Calculated properties

| Formula | Symmetry | System | Functional | Remark | me* [mₑ] |
|---|---|---|---|---|---|
| elpasolite Cs2NaYF6 | Fm-3m | - | revPBE | - | 0.49 |
| SnSiO4 | Pmn2_1, orthorhombic | -0.5% biaxial strain in the (001) plane | vdW-DF-C09 | - | 0.29 |
| HfSi3C4 | P3m1 | - | GFN1-xTB (tight binding) | doubtful | 3.31 |
| α-AlF3 | R-3c | on the lattice of GaF3 | r2SCAN | - | 0.55 |
| Al3PAs2 | Imm2 | - | PBE | doubtful | 0.32 |
| TiHf2S5Se | - | isolated sheet, on the lattice of Hf2ZrS5Se | PBEsol | - | 0.56 |
| lithium niobium bismuth oxide Li2NbBiO6 | R-3, rhombohedral | +3% uniaxial strain along [0001] | PBE | - | 0.71 |
| magnesium tin oxide MgSn3O4 | P4mm, tetragonal | - | LDA | - | 0.44 |
| barium zirconium titanium oxide Ba3ZrTi2O9 | P4/mmm, tetragonal | +4.5% shear strain between [100] and [001] | r2SCAN | - | 0.71 |
| lead calcium zirconium oxide PbCaZr2O6 | I-42m, tetragonal | - | WC | doubtful | 0.50 |
| indium gallium aluminum phosphide In2Ga3AlP6 | Cm, monoclinic | +0.8% biaxial strain in the (100) plane | PBEsol | - | 0.15 |
| Na3SbS4 | I-43m | - | LDA | doubtful | 0.73 |
| Hf4SO7 | P1, triclinic | - | PBE | doubtful | 1.17 |
| orthorhombic Ti2La2O7 | Cmc2_1, orthorhombic | - | PBE+U | - | 2.10 |
| AlGa6P2As5 | R3m, rhombohedral | +2% uniaxial strain along [0001], other dimensions held | PBEsol | - | 0.05 |
| PbHfLaKO6 | F-43m, cubic | - | r2SCAN | doubtful | 5.20 |
| Ag2In2GeS6 | Cc | +2.25% shear strain between [010] and [001] | PBEsol | - | 0.18 |
| aluminum tantalum oxide AlTaO4 | Cmc2_1, orthorhombic | -0.75% biaxial strain in the (001) plane | r2SCAN | doubtful | 2.33 |
| cadmium manganese selenide CdMnSe2 | Pm, monoclinic | +3% biaxial strain in the (100) plane, other dimensions held | LDA | - | 0.12 |
| Ruddlesden-Popper Sr2TiO4 | I4/mmm | +2% biaxial strain in the (110) plane, other dimensions held | PBE | doubtful | 0.65 |
| lanarkite (Pb2SO5) | - | - | SCAN | - | 0.58 |
| lithium bismuth tin oxide LiBiSn2O6 | R3, rhombohedral | - | PBEsol | - | 0.97 |
| SnSi5C6 | P3m1, trigonal | at 3 GPa | r2SCAN | - | 0.42 |
| KLiO8I2 | R-3m | at 7.5 GPa | GLLB-SC | - | 0.52 |
| barium strontium hafnium oxide BaSrHf2O6 | Fm-3m, cubic | - | PBE | - | 0.48 |
| Al2NP | P-6m2, hexagonal | - | r2SCAN | - | 0.15 |
| LiAg2Cl2Br | P3m1, trigonal | - | PBE | - | 0.31 |
| zirconium hafnium oxide ZrHfO4 | C2, monoclinic | - | PBEsol | - | 0.69 |
| ZnSiO3 | Ibam | -1.2% uniaxial strain along [001] | PBE | - | 0.46 |
| LaTaO4 | P21/c | - | PBEsol | doubtful | 0.63 |
| barium strontium fluoride BaSr3F8 | R-3m, rhombohedral | -1% biaxial strain in the (0001) plane | PBEsol | - | 0.50 |
| Zr3Si5C8 | P3m1, trigonal | -1% uniaxial strain along [0001] | LDA | - | 0.91 |